DFT results

We ran HSE06 at r2SCAN's lattice on the Cu_i–B_Si complex in quartz (silicon dioxide) (No. 154) (charge +1, C1 symmetry, local vibrational mode: the highest of 3) (remark: its lab check passed, but had no case like this; may lie within the host's longitudinal optical band) and found that its harmonic wavenumber is 1287 cm-1.
When the F_i–Au_Si complex in c-elemental silicon (charge +2, Cs but nearly C3v symmetry, local vibrational mode: the only one, mainly a stretch of Si-F) is calculated with HSE06 at r2SCAN's lattice, the vibrational wavenumber in the harmonic approximation using a cell with 64 sites and a single k point is 818 cm-1.
We ran r2SCAN+rVV10 on the band of the rock of CH3 bonded to C (mixed with the C-C stretch of CH2 bonded to C and Si; C-C stretch of CH3 bonded to C; the lower in wavenumber of 2 such; one mode per cell) at the reacting site after the step N-H* + Si(nPr)Cl3 → N-Si(nPr)Cl2* + HCl on β-Si3N4(0001) covered with NH2 (6.0 nm⁻²) and NH (6.0 nm⁻²) (1.5 nm² per periodic cell) (remark: such values missed their lab check in r2SCAN+rVV10; the product may have lower forms) and found that its harmonic wavenumber is 904 cm-1 and its harmonic wavenumber ν̃ of the deuterated analogue (D instead of H) is 715 cm-1.
We ran HSE06 at r2SCAN's lattice on the V_Hf–Si_Hf complex in monoclinic hafnium dioxide (charge -4, C1 symmetry, local vibrational mode: the highest of 3) (remark: its lab check passed, but had no case like this) and found that its harmonic wavenumber is 1113 cm-1.